DFT results

Crystal, Symmetry, Case, Method, Strain perpendicular to the (0001) plane [%]
Hf2MoCN2, "P3m1, #156", (0001) in-plane biaxial strain of -0.5%, PBEsol, 0.445